Computed values

β-silicon nitride in P63/m, no. 176, substitutional arsenic impurity at the silicon site, orientationally averaged, -1 charge state, As displaced on relaxation into an interstitial–vacancy-like pair, without phonon–carrier scattering
functional: PBEsol (partly with r2SCAN force constants) + T-matrix and Boltzmann transport
remark: the same calculation in r2SCAN missed its lab check on dopants that give free carriers; the defect's scattering is probably a little low; may not be converged in the phonon mesh; this method makes the pure crystal's conductivity far too high; a defect's relative effect may be much too large
defect concentration at which κ_latt(300 K) is 10% below its defect-free value: 4.2e+18 cm⁻³
defect concentration at which κ_latt(300 K) is 50% below its defect-free value: 6.2e+19 cm⁻³

4H-SiC in P63mc, S on C's site, 4H polytype, hexagonal (h) C site, neutral, averaged over directions
functional: HSE06 (partly with r2SCAN force constants) + T-matrix and Boltzmann transport
remark: the same calculation in r2SCAN missed its lab check; from a small supercell, whose images affect the defect strongly
defect concentration at which κ_latt(300 K) is 10% below its defect-free value: 7.2e+18 cm⁻³
defect concentration at which κ_latt(300 K) is 50% below its defect-free value: 1.4e+20 cm⁻³

BN in F-43m, interstitial F, charge -1, no free-carrier scattering
functional: PBEsol (partly with r2SCAN force constants) + T-matrix and Boltzmann transport
remark: the same calculation in r2SCAN missed its lab check on dopants that give free carriers; the defect's scattering is probably a little low
defect concentration at which κ_latt(300 K) is 10% below its defect-free value: 4.4e+18 cm⁻³
defect concentration at which κ_latt(300 K) is 50% below its defect-free value: 6.3e+19 cm⁻³

cubic diamond (carbon), interstitial zinc atom, neutral charge state
functional: HSE06 (partly with r2SCAN force constants) + T-matrix and Boltzmann transport
remark: the same calculation in r2SCAN missed its lab check; from a small supercell, whose images affect the defect strongly
defect concentration at which κ_latt(300 K) is 10% below its defect-free value: 8.4e+17 cm⁻³
defect concentration at which κ_latt(300 K) is 50% below its defect-free value: 1.2e+19 cm⁻³

zinc-blende aluminum antimonide, substitutional boron impurity at the antimony site, defect charge -2, carrier-phonon scattering not included
functional: r2SCAN + T-matrix and Boltzmann transport
remark: this method missed its lab check on dopants that give free carriers; the defect's scattering is probably a little low
defect concentration at which κ_latt(300 K) is 10% below its defect-free value: 3e+18 cm⁻³
defect concentration at which κ_latt(300 K) is 50% below its defect-free value: 5.7e+19 cm⁻³

zinc-blende AlP in F-43m, B on P's site, charge -2, no free-carrier scattering
functional: HSE06 (partly with r2SCAN force constants) + T-matrix and Boltzmann transport
remark: the same calculation in r2SCAN missed its lab check on dopants that give free carriers; the defect's scattering is probably a little low
defect concentration at which κ_latt(300 K) is 10% below its defect-free value: 3.1e+19 cm⁻³
defect concentration at which κ_latt(300 K) is 50% below its defect-free value: 5.5e+20 cm⁻³

β-Ga2O3 in C2/m, C on O's site, threefold (two tetrahedral Ga neighbors) O site, neutral, C relaxed off the site, averaged over directions
functional: HSE06 (partly with r2SCAN force constants) + T-matrix and Boltzmann transport
remark: the same calculation in r2SCAN missed its lab check
defect concentration at which κ_latt(300 K) is 10% below its defect-free value: 1e+20 cm⁻³

B4 zinc oxide, substitutional boron impurity at the zinc site, defects of charge +1, no scattering by free electrons or holes, mean over crystal directions
functional: PBEsol (partly with r2SCAN force constants) + T-matrix and Boltzmann transport
remark: the same calculation in r2SCAN missed its lab check on dopants that give free carriers; the defect's scattering is probably a little low
defect concentration at which κ_latt(300 K) is 10% below its defect-free value: 2.9e+19 cm⁻³
defect concentration at which κ_latt(300 K) is 50% below its defect-free value: 3.7e+20 cm⁻³

ZnInGaO4 (indium gallium zinc oxide) in R3m, no. 160, vacancy on O's site, ordered configuration, O site (1 Zn, 3 In neighbors), charge state q = 0, isotropic average
functional: r2SCAN + T-matrix and Boltzmann transport
remark: this method missed its lab check; the real, disordered material conducts heat much less well; a lower structure may have been missed; this charge state may not be the stable one
defect concentration at which κ_latt(300 K) is 10% below its defect-free value: 1.5e+19 cm⁻³
defect concentration at which κ_latt(300 K) is 50% below its defect-free value: 4e+20 cm⁻³

zinc-blende indium arsenide in F-43m, no. 216, substitutional silicon impurity at the arsenic site, defect charge -1, carrier-phonon scattering not included
functional: PBEsol (partly with r2SCAN force constants) + T-matrix and Boltzmann transport
remark: the same calculation in r2SCAN missed its lab check on dopants that give free carriers; the defect's scattering is probably a little low; the host's gap nearly or wholly closes in this functional
defect concentration at which κ_latt(300 K) is 10% below its defect-free value: 5.8e+19 cm⁻³

zinc-blende gallium arsenide, substitutional copper impurity at the gallium site, defect charge -2, carrier-phonon scattering not included
functional: PBEsol (partly with r2SCAN force constants) + T-matrix and Boltzmann transport
remark: the same calculation in r2SCAN missed its lab check on dopants that give free carriers; the defect's scattering is probably a little low; the change in the bonds probably reaches beyond the atoms calculated
defect concentration at which κ_latt(300 K) is 10% below its defect-free value: 5.4e+19 cm⁻³

monoclinic zirconia, substitutional zinc impurity at the zirconium site, defects of charge -2, no scattering by free electrons or holes, mean over crystal directions
functional: r2SCAN + T-matrix and Boltzmann transport
remark: this method missed its lab check on dopants that give free carriers; the defect's scattering is probably a little low; the host's anharmonic force constants fit less well than usual
defect concentration at which κ_latt(300 K) is 10% below its defect-free value: 3.7e+19 cm⁻³
defect concentration at which κ_latt(300 K) is 50% below its defect-free value: 6.4e+20 cm⁻³